Simulation summary

Within DFT-HSE06, Mg3Pb4S7 (R-3m) is found to have a computed widest gap near the Fermi level of 0.460 eV and a computed gap between filled and empty levels of 0.460 eV. Substitutional gallium on the tin site in cubic BaSnO$_3$ (substituted fraction x = 1/8) was studied in DFT-HSE06 (remark: doubtful: the moment doesn't fit the electron count, so bands are partly filled on this k-mesh), where its computed widest gap near the Fermi level equals 2.396 eV, its computed gap between filled and empty levels equals 0.000 eV, its net spin moment of the cell equals 0.500 μB and its largest spin moment on one atom equals 0.081 μB. Experiment gives undoped BaSnO3 (perovskite, Pm-3m) a band gap of 3.0 eV (approximate).